Crystal, Symmetry, experimental value, Theory, Result
Ta2Lu3N5, R-3m, -, r²SCAN, mass density 13.42 g/cc; energy relative to competing phases 17 meV/atom; cohesive energy 7.06 eV per atom; N(EF) 0.02 per eV per atom
SrP3, C2/m, -, r²SCAN, mass density 3.36 g/cc; energy relative to competing phases -30 meV/atom; N(EF) 0.01 per eV per atom
PbBi2OS3, P4/nmm, -, r2SCAN+rVV10, mass density 7.69 g/cc; energy relative to competing phases 22 meV/atom; cohesive energy 3.63 eV per atom
SnBa, Cmcm, -, r²SCAN, mass density 5.32 g/cc; energy relative to competing phases -60 meV/atom; cohesive energy 3.50 eV per atom; N(EF) 0.25 per eV per atom
defect stannite Ga2ZnSe4, -, Ga2ZnSe4 (phase not stated): density 5.21 g/cm³ (defect chalcopyrite structure uncertain), r²SCAN, mass density 5.14 g/cc; energy relative to competing phases 8 meV/atom; cohesive energy 3.23 eV per atom
ThAgTl, P63mc, -, GGA-PBEsol, mass density 12.17 g/cc; N(EF) 0.49 per eV per atom
GaZn2Sr2Li, P-6m2, -, r²SCAN, mass density 4.07 g/cc; energy relative to competing phases 74 meV/atom; cohesive energy 2.06 eV per atom; N(EF) 0.77 per eV per atom
BaAl2P2, P63/mmc, -, r2SCAN+rVV10, mass density 3.50 g/cc; cohesive energy 4.18 eV per atom; N(EF) 0.047 per eV per atom
InSbS2, P1, -, r²SCAN, mass density 4.65 g/cc; cohesive energy 3.03 eV per atom
BP5, Amm2, -, r²SCAN, mass density 2.64 g/cc; energy relative to competing phases 135 meV/atom; cohesive energy 3.88 eV per atom; N(EF) 0.21 per eV per atom
Cu2GaAlS4, I-4, -, r²SCAN, mass density 3.96 g/cc; energy relative to competing phases 1 meV/atom; cohesive energy 4.10 eV per atom
Be5CN2, I-4m2, -, r²SCAN, mass density 2.59 g/cc; energy relative to competing phases 110 meV/atom; cohesive energy 5.28 eV per atom
MgPb2TeO6, R3, -, r²SCAN, mass density 8.57 g/cc; energy relative to competing phases 2 meV/atom; cohesive energy 4.28 eV per atom
BaTeI, P4/nmm, -, r2SCAN+rVV10, mass density 5.64 g/cc; cohesive energy 3.79 eV per atom; N(EF) 0.172 per eV per atom
LiBF4, Pmn21, LiBF4 (orthorhombic): density 1.967 g/cm³, r²SCAN, mass density 2.66 g/cc; cohesive energy 5.05 eV per atom
CuBiSe2, R-3m, -, r²SCAN, mass density 7.97 g/cc; energy relative to competing phases 119 meV/atom; cohesive energy 3.02 eV per atom